{"compound": "monoclinic Cu2TaTi", "space_group": "P2/m", "method": "r²SCAN", "mean Cu-site bond distance (CN = 12) [Å]": 2.751}